First-principles data

Formula  Case  Method  Remark  Decadic logarithm of the uptake rate ratio r(Ru(0001))/r(ZrO<sub>2</sub>) at 150 °C  Decadic logarithm of the uptake rate ratio r(Ru(0001))/r(ZrO<sub>2</sub>) at 250 °C  Decadic logarithm of the uptake rate ratio r(Ru(0001))/r(ZrO<sub>2</sub>) at 350 °C
adsorbate-free Ru(0001) paired with hydroxylated monoclinic-phase ZrO<sub>2</sub>(-111) bearing 4.5 bridging OH per square nanometre  initial uptake of bis(ethylcyclopentadienyl)ruthenium after the inhibitor butanal (100 Pa; a full layer wherever it stays), precursor at 10 Pa  transition-state theory on r²SCAN+rVV10 (no better than guessing on published processes)  this method missed its lab check on sticking probabilities; first steps on ideal surfaces, not a film's selectivity; this approach missed its lab check on selectivity; uptake on Ru(0001) is rough; uptake on ZrO2 is rough  9.7  2.7  2.3